Within rVV10, hexagonal Sr₄PdCuZn₂ (P6̄m2) is found to have an elastic constant C33 of 27.21 GPa, an elastic constant C44 of 7.19 GPa, a Poisson's ratio (Hill average) of 0.322, a longitudinal speed of sound in a polycrystal of 2.982 km/s, a transverse speed of sound in a polycrystal of 1.527 km/s and an elastic Debye temperature of 158.6 K.